Computed values

MACE-MPA-0 (machine-learned potential) predicts that HfZrO4 [Cmmm] has a relative energy vs. the Pc polymorph of 34.01 meV atom⁻¹.